[Tersoff (force field)] zinc-blende SiGe: energy of mixing from Si and Ge in the Fd-3m structure = 8.959 meV/atom
[PW91] SiGe7 (P-43m) (remark: doubtful: it includes the strain energy of another functional's geometry): energy of mixing from Si and Ge in the Fd-3m structure = 9.491 meV/atom